First-principles data

cubic Pu4SeS3 (Pm-3m), +1.6% biaxial strain in the (001) plane | hybrid DFT (HSE06) | net magnetic moment μ: 2.92 Bohr magnetons per atom
monoclinic Al6AsN5 (Cm) | DFT (r2SCAN) | theoretical Eg (direct): 1.686 eV
SnPAs2 (R3m) | rVV10 | density of electronic states g(E) within roughly 0.2 eV on either side of the Fermi level: 0.387 states/eV per atom | average Fermi velocity: 5.673 10⁵ m/s | Hill shear modulus: 11.86 GPa | Hill-averaged Young's modulus: 32.06 GPa | c11: 69.64 GPa | c12: 33.33 GPa
tetragonal Co3MoSi2 (P4/mmm), on the lattice of MoRu3Si2 | DFT (r2SCAN) | density of electronic states g(E) within roughly 0.2 eV on either side of the Fermi level: 0.484 states/eV per atom | spin polarisation of the electronic states near the Fermi level: 13.97 % | Hill shear modulus: 48.78 GPa | Hill-averaged Young's modulus: 126.8 GPa | c11: 178.1 GPa | c12: 59.26 GPa
monoclinic CoPd6 (C2/m) | EAM (force field) | frequency of the lowest Γ-point optical mode (negative values denote imaginary frequencies): 94.45 cm^-1
orthorhombic ZrHfSe10 (Amm2), -2.4% biaxial strain in the (001) plane | r2SCAN+D3(BJ) | longest Hf bond length in the first coordination shell: 2.716 angstrom | strain along the (001) plane normal: 0.811 %
Au (Fm-3m), -0.75% biaxial strain in the (111) plane | DFT (LDA) (remark: doubtful) | energy difference ΔE with respect to the unstrained lattice: 0.942 meV atom⁻¹
orthorhombic IrSmCa2 (Cmcm) | r2SCAN+SOC | net magnetic moment μ: 1.49 Bohr magnetons per atom
monoclinic PtRh6Mg (C2/m), at 5 GPa | DFT (PBEsol) | density of electronic states g(E) within roughly 0.2 eV on either side of the Fermi level: 1.135 states/eV per atom
MgGaScSe2STe (P1) | PET-MAD-S 1.6 (machine-learned potential) | frequency of the lowest Γ-point optical mode (negative values denote imaginary frequencies): 64.69 cm^-1
InAl4P4As (R3m), on the lattice of GaAl4P4As | hybrid DFT (HSE06) | mean nearest-neighbour distance: 2.354 angstrom | avg. NN distance at the In site (4 neighbors): 2.465 angstrom
trigonal SnPb5S3Te3 (P3m1) | GW (G0W0@r2SCAN) | theoretical band gap: 0.82 eV
monoclinic Mo2Lu2C3 (C2/m), +1.5% biaxial strain in the (001) plane | SCAN | theoretical band gap: 0.00 eV
tetragonal Al6ScCa (P4/mmm), -3% biaxial strain in the (001) plane | DFT (r2SCAN) | density of electronic states g(E) within roughly 0.2 eV on either side of the Fermi level: 0.320 states/eV per atom | energy difference ΔE with respect to the unstrained lattice: 20.83 meV atom⁻¹ | average in-plane stress (σxx + σyy)/2 (tensile > 0): -6.333 GPa
monoclinic TaLa2LiO6 (P21/c), at 12 GPa | hybrid DFT (HSE06) (remark: doubtful) | conduction-band effective mass: 0.98 mₑ
LaF3 (P63/mmc), +1% uniaxial strain along [0001] | GW (G0W0@PBEsol) | theoretical Eg (direct): 10.76 eV | median of the energy distribution of optical transitions: 16.20 eV; vs observed: unstrained LaF3 (P-3c1): band gap = 10.0 eV (approximate)
orthorhombic Al2Se3 (Pna21), -0.8% uniaxial strain along [100] | DFT (r2SCAN) (remark: doubtful) | conduction-band effective mass: 0.43 mₑ
NbWMoSe6 (Cm) | optPBE-vdW | density of electronic states g(E) within roughly 0.2 eV on either side of the Fermi level: 0.425 states/eV per atom
orthorhombic CrYO3 (Pnma), +1.6% uniaxial strain along [100], other dimensions held | PET-OMat-S (machine-learned potential) (remark: not the ground state) | energy difference ΔE with respect to the unstrained lattice: 2.840 meV atom⁻¹ | uniaxial stress (tension positive): 5.028 GPa
tetragonal Mg4HgS5 (I-4), +1.5% uniaxial strain along [110] | DFT (PBEsol) | hole effective mass (harmonic mean over directions): 0.660 mₑ | energy difference ΔE with respect to the unstrained lattice: 0.614 meV atom⁻¹ | uniaxial stress (tension positive): 0.594 GPa
orthorhombic Bi3InNi2 (Amm2) | DFT (r2SCAN) | density of electronic states g(E) within roughly 0.2 eV on either side of the Fermi level: 0.573 states/eV per atom
orthorhombic GaPd5 (Pmmn) | DFT (PBEsol) (remark: without LO-TO splitting) | maximum zone-center phonon frequency (no LO-TO splitting): 226 cm^-1
hexagonal RuMnP (P-62m) | DFT (r2SCAN) (remark: not the ground state) | density of electronic states g(E) within roughly 0.2 eV on either side of the Fermi level: 0.274 states/eV per atom | spin polarisation of the electronic states near the Fermi level: -54.70 % | Hill shear modulus: 95.74 GPa | Hill-averaged Young's modulus: 246.9 GPa | c11: 341.8 GPa | c12: 136.8 GPa
orthorhombic Cd2GeSe4 (Ama2) | PBEsol+D3(BJ) (remark: doubtful: it includes the strain energy of another functional's geometry) | energy relative to the ordered I-4 structure: 110.7 meV atom⁻¹
hexagonal RuTi6TeSe (P-62c) | DFT (PBEsol) | bulk modulus B: 141 GPa
NaCl-type NpP | hybrid DFT (HSE06) | V/N: 22.6 Å³/atom
tetragonal Sn4Ag3LiBa2 (P-4m2) | PET-OMat-S (machine-learned potential) | Hill shear modulus: 17.06 GPa | Hill-averaged Young's modulus: 45.22 GPa | c11: 67.10 GPa | c12: 26.06 GPa | c13: 35.47 GPa | c33: 61.21 GPa
monoclinic Cu2AgPt (P2/m) | DFT (LDA) | frequency of the lowest Γ-point optical mode (negative values denote imaginary frequencies): 63.47 cm^-1
CaS (P63/mmc) | TASK | theoretical band gap: 4.23 eV; vs observed: CaS (Fm-3m): band gap = 4.41 eV
cubic Fe13Ge3 (Pm-3m), +1.5% biaxial strain in the (001) plane | PBEsol+DMFT | theoretical band gap: 0.00 eV
MgPb4Zn2Te7 (Imm2), on the lattice of MgCd4Zn2Te7 | hybrid DFT (HSE06) | theoretical band gap: 0.52 eV
tetragonal ZnRuTi4 (P4/mmm) | optPBE-vdW | E_f: -0.35 eV atom⁻¹